[PBEsol] Fe2PtCo6 in #12: volume per atom = 11 Å3/atom
[PET-OMat-S+D3(BJ) (machine-learned potential)] HfS2 in #12: volume per atom = 22 Å3/atom